Calculated properties

With r2SCAN+rVV10, we obtain for AlPt₂Ba₂ [R3̄m] a DOS at the Fermi level of 0.55 per eV per atom.
Calculations on KBaCrS4 [P21/m] with r2SCAN+rVV10 yield a DOS at the Fermi level of 0.36 per eV per atom.
Calculations on In₈FeY₂ [P4/mmm] with r2SCAN yield a DOS at the Fermi level of 0.35 per eV per atom.
With r2SCAN, we obtain for SnZn₂Ti₃ [Cmmm] a DOS at the Fermi level of 0.24 per eV per atom.
With r2SCAN, we obtain for Zn₂Ag₂Mg₇ [Imm2] a DOS at the Fermi level of 0.34 per eV per atom.
With r2SCAN, we obtain for Ga₄Pt₃MnLa₂ [P4̄m2] a DOS at the Fermi level of 0.62 per eV per atom.
With r2SCAN, we obtain for CoFe₅ [Cmmm] a DOS at the Fermi level of 0.54 per eV per atom.
Calculations on Al₄Pt₃Sr₂Ge [P4̄m2] with r2SCAN yield a DOS at the Fermi level of 0.49 per eV per atom.
Calculations on CuTiTaS4 [Imma] with r2SCAN yield a DOS at the Fermi level of 0.45 per eV per atom.
Calculations on AlAgAu₂ [I4/mmm] with r2SCAN yield a DOS at the Fermi level of 0.25 per eV per atom.
Calculations on La2Rh4P3 [I-4m2] with r2SCAN yield a DOS at the Fermi level of 0.28 per eV per atom.
Calculations on Pd₄Y₃Si₄ [Immm] with r2SCAN yield a DOS at the Fermi level of 0.56 per eV per atom.
Calculations on Pt₅Pd₂La₂Sb [P4/mbm] with r2SCAN yield a DOS at the Fermi level of 0.27 per eV per atom.
Calculations on Ru₂Ta₂Sc [Cmcm] with r2SCAN yield a DOS at the Fermi level of 0.35 per eV per atom.
With r2SCAN, we obtain for Sn₃Ti₅N [P6₃/mcm] a DOS at the Fermi level of 0.70 per eV per atom.
Calculations on SnLa₆Ge₂ [Immm] with r2SCAN yield a DOS at the Fermi level of 0.73 per eV per atom.
With r2SCAN, we obtain for Ga₂Pt₂FeMnTi₂ [P4̄m2] a DOS at the Fermi level of 0.60 per eV per atom.
With r2SCAN, we obtain for Zn₃CuCa₃ [C2/m] a DOS at the Fermi level of 0.64 per eV per atom.
With r2SCAN, we obtain for Au₅LaGe₂ [Immm] a DOS at the Fermi level of 0.34 per eV per atom.
With r2SCAN, we obtain for Al₄Ta₂Y [I4/mmm] a DOS at the Fermi level of 0.38 per eV per atom.
With r2SCAN, we obtain for Ba2Ir2Sn2N [C2/m] a DOS at the Fermi level of 0.54 per eV per atom.
Calculations on La3Cu2In [P4/mmm] with r2SCAN yield a DOS at the Fermi level of 0.80 per eV per atom.
With r2SCAN, we obtain for Cs2Tl3Sb [C2/c] a DOS at the Fermi level of 0.36 per eV per atom.
With r2SCAN, we obtain for AlGe [Cm] a DOS at the Fermi level of 0.19 per eV per atom.
With r2SCAN, we obtain for Zn₄Ag₄Y₃ [Immm] a DOS at the Fermi level of 0.61 per eV per atom.
Calculations on Sr2In [Cmcm] with r2SCAN yield a DOS at the Fermi level of 0.54 per eV per atom.
With r2SCAN, we obtain for Zn₃NiLa₄ [P4/mmm] a DOS at the Fermi level of 0.86 per eV per atom.
Calculations on ScZr2Ni [Cmcm] with r2SCAN yield a DOS at the Fermi level of 0.93 per eV per atom.
Calculations on Pt₁₀YCa [Pmmm] with r2SCAN yield a DOS at the Fermi level of 0.65 per eV per atom.
Calculations on Sc2Ir2O7 [Fd-3m] with r2SCAN yield a DOS at the Fermi level of 0.23 per eV per atom.
With r2SCAN, we obtain for Fe₉HfSc₂ [R3̄m] a DOS at the Fermi level of 0.54 per eV per atom.
With r2SCAN, we obtain for CuSc₃Si₂ [Pnma] a DOS at the Fermi level of 0.58 per eV per atom.